Y5PdTe4 (I4/m), (100) surface, 9.5 Å film | r2SCAN+SOC | surface energy: 0.87 J/m2
AgCu9 (Pmmm), (110) surface plane, 8.3 Å thick film | WC (remark: doubtful: it includes the strain energy of another functional's geometry) | surface energy: 1.80 J/m2
BaCaZn (C2/m), (010) surface plane, 4.4 Å thick film | HSE (remark: doubtful: it includes the strain energy of another functional's geometry) | surface energy: 0.44 J/m2
CaSc4Zn5 (P4/mmm), (110) surface plane, 9.5 Å thick film | WC (remark: doubtful: it includes the strain energy of another functional's geometry) | surface energy: 1.43 J/m2
Cu2Al (P-3m1), (10-10) surface plane, 7.1 Å thick film | HSE (remark: doubtful: it includes the strain energy of another functional's geometry) | surface energy: 1.52 J/m2
WTi3Mo2C6 (C2/m), (100) surface plane, 4.6 Å thick film | r²SCAN | surface energy: 3.26 J/m2
Pb2TaRuO6 (R-3), (11-20) surface plane, 8.5 Å thick film | r2SCAN+rVV10 (remark: doubtful: it includes the strain energy of another functional's geometry) | surface energy: 1.46 J/m2
Ta5RhPt4 (P4/mmm), (101) surface plane, 11.1 Å thick film | HSE (remark: doubtful: it includes the strain energy of another functional's geometry) | surface energy: 3.00 J/m2
LaAg2Al2 (P4/nmm), (100) surface plane, 6.6 Å thick film | GAM (remark: doubtful: it includes the strain energy of another functional's geometry) | surface energy: 1.12 J/m2
LaNiCuGa (R3m), (11-20) surface plane, 10.5 Å thick film | PET-OMat-S (machine-learned potential) | surface energy: 1.12 J/m2
In2GaAs3 (Cmc21), (100) surface plane, 12.3 Å thick film | rev-vdW-DF2 (remark: doubtful: it includes the strain energy of another functional's geometry) | surface energy: 0.54 J/m2
ZrNH (F-43m), (110) surface, 3.5 Å film | PET-MAD-S 1.6 (machine-learned potential) | surface energy: 1.43 J/m2
perovskite calcium hafnium sulfide, (100) surface plane, 13.9 Å thick film | HSE | surface energy: 0.65 J/m2
Ba7GaBi2O2 (I4/mmm), (100) surface, 7.9 Å film | AM05 (remark: doubtful: it includes the strain energy of another functional's geometry) | surface energy: 0.61 J/m2
MoCr4 (I4/m), (100) surface plane, 9.7 Å thick film | BEEF-vdW (remark: doubtful: it includes the strain energy of another functional's geometry) | surface energy: 3.28 J/m2
Ag7In3 (C2/m), (100) surface plane, 7.3 Å thick film | r²SCAN | surface energy: 0.84 J/m2
ZrTi4Co (P4/mmm), (110) surface, 8.3 Å film | EAM (force field) | surface energy: 1.50 J/m2
Zr4VCN4 (I4mm), (110) surface plane, 9.0 Å thick film | GGA-PBEsol | surface energy: 1.39 J/m2
CoNiCu (P4/nmm), (100) surface plane, 6.2 Å thick film | HSE (remark: doubtful: it includes the strain energy of another functional's geometry) | surface energy: 1.63 J/m2
Na2PdH6 (Fm-3m), (111) surface, 4.2 Å film | r²SCAN | surface energy: 0.21 J/m2
V7Si (I4/mmm), (100) surface plane, 4.2 Å thick film | DFT-LDA (remark: doubtful: it includes the strain energy of another functional's geometry) | surface energy: 2.70 J/m2
lithium chloride (P42/mnm), (100) surface plane, 13.1 Å thick film | MACE-MPA-0 (machine-learned potential) | surface energy: 0.17 J/m2
B19 VPt, (001) surface plane, 19.0 Å thick film | BEEF-vdW (remark: doubtful: it includes the strain energy of another functional's geometry) | surface energy: 1.94 J/m2
B19 WIr (Pmma), (110) surface plane, 10.5 Å thick film | vdW-DF3-opt1 (remark: doubtful: it includes the strain energy of another functional's geometry) | surface energy: 3.64 J/m2
BaSn5Te6 (C2/m), (010) surface plane, 13.6 Å thick film | r2SCAN+SOC (remark: doubtful: it includes the strain energy of another functional's geometry) | surface energy: 0.26 J/m2
BaPdCl4 (Pbcn), (010) surface plane, 6.2 Å thick film | r2SCAN+D3(BJ) | surface energy: 0.33 J/m2
Mo2PtC (P-3m1), (10-10) surface, 5.0 Å film | GGA-PBEsol | surface energy: 2.45 J/m2
CeRh2Ge2 (I4/mmm), (100) surface plane, 6.2 Å thick film | HSE (remark: doubtful: it includes the strain energy of another functional's geometry) | surface energy: 1.61 J/m2
Au2SnSb2 (R-3m), (11-20) surface plane, 8.2 Å thick film | HSE (remark: doubtful: it includes the strain energy of another functional's geometry) | surface energy: 0.48 J/m2
Ag3GaAl2 (Pmmn), (010) surface, 13.1 Å film | r²SCAN | surface energy: 0.98 J/m2
Au8Ge (I4/mmm), (110) surface, 6.2 Å film | HSE (remark: doubtful: it includes the strain energy of another functional's geometry) | surface energy: 0.95 J/m2
Pb3SnSe4 (P4/mmm), (110) surface plane, 12.1 Å thick film | DFT-LDA (remark: doubtful: it includes the strain energy of another functional's geometry) | surface energy: 0.31 J/m2